Crystal  Space group  Case  measured  Functional  Remark  Compression modulus [GPa]
tetragonal AsBa₂CaN  P4/mmm, tetragonal  -  -  PET-OMat-S (machine-learned potential)  -  44
tetragonal Co₃Ir₄V  I4/mmm, tetragonal  -  -  PET-OMat-S (machine-learned potential)  -  237
tetragonal silver gallium sulfide (AgGaS₂)  P4̄m2, tetragonal  -  AgGaS2 (chalcopyrite, I-42d): bulk modulus 67 GPa  PBEsol  -  74
hexagonal Fe₃PbTe₂  P6₃/mmc, hexagonal  with the lattice vectors of Fe₃GeTe₂  -  r2SCAN+rVV10  -  79
tetragonal Co₃Ni  P4/mmm, tetragonal  -  -  PET-OMat-S (machine-learned potential)  -  172
tetragonal CuSe₂Tl  P4̄m2, tetragonal  -  -  r2SCAN  -  53
In2SeS  P2/m  -  -  r2SCAN  doubtful: it relaxed to a cell whose proportions differ from the given one's by over 8%  26
NbRh2Co  Ama2  -  -  r2SCAN  -  266
tetragonal Rb₂SnTe₄Zn  I4̄2m, tetragonal  with the lattice vectors of Rb₂CdSnTe₄  -  PET-OMAD-S+D3(BJ) (machine-learned potential)  -  21
orthorhombic F₃IK₂Pd  Amm2, orthorhombic  -  -  SevenNet-l3i5 (machine-learned potential)  -  19
rhombohedral Cd₄S₂SeTe  R3m, rhombohedral  -  -  PET-OMat-S (machine-learned potential)  -  60
rhombohedral AgCu₂Hf₃S₈  R3̄m, rhombohedral  -  -  PBEsol  -  90
cubic AlFeMn₆O₂  Fm3̄m, cubic  -  -  r2SCAN  -  95
tetragonal TaV₆  I4/mmm, tetragonal  -  -  PBEsol  -  198
cubic CoMgMnPt  F4̄3m, cubic  with the lattice vectors of MgMnRhPt  -  MACE-MPA-0 (machine-learned potential)  -  105
orthorhombic In₃LaPd₂RhY₂  Amm2, orthorhombic  -  -  MACE-MPA-0 (machine-learned potential)  -  81
rhombohedral Al₉MoNiTa  R3, rhombohedral  -  -  EAM (force field)  doubtful: it relaxed to a cell whose proportions differ from the given one's by over 8%  69
monoclinic rubidium hydrogen selenide (RbHSe)  P2₁/m, monoclinic  -  -  PET-MAD-S 1.6 (machine-learned potential)  -  12
monoclinic Co₃Fe₂Mn  C2/m, monoclinic  -  -  MACE-MPA-0 (machine-learned potential)  -  160
orthorhombic CuLuO₃  Pbcm, orthorhombic  -  -  MACE-MPA-0 (machine-learned potential)  -  147
tetragonal Co₅Pd₄  I4/mmm, tetragonal  -  -  EAM (force field)  -  189
CaCo2Sn7  I4/mmm  -  -  PBEsol  -  75
LiI  P63/mmc  -  LiI (NaCl structure, Fm-3m): bulk modulus 17.26 GPa (ultrasonic)  PET-OMAD-S+D3(BJ) (machine-learned potential)  -  25
orthorhombic Cu₃Nb₄Rh  Pmmm, orthorhombic  -  -  PBEsol  -  196
monoclinic Co₄Sb₃Sc₈Sn  Cm, monoclinic  -  -  PET-OMat-S (machine-learned potential)  -  84
PbCdSe2  Pmmn  -  -  LDA  -  43
trigonal BaMnO₆W  P312, trigonal  -  -  MACE-MPA-0 (machine-learned potential)  -  89
Hf2V3Mo2  R-3m  -  -  PBEsol  -  179
orthorhombic Ca₂HfS₄  Pbam, orthorhombic  -  -  r2SCAN  -  64
triclinic F₆MnSn  P1̄, triclinic  -  -  PBEsol  -  13
tetragonal LuZn₄  I4/mmm, tetragonal  -  -  PET-OMAD-S (machine-learned potential)  -  82
Cs2NaP  P63/mmc  on the lattice of Rb2NaP  -  PBEsol  -  24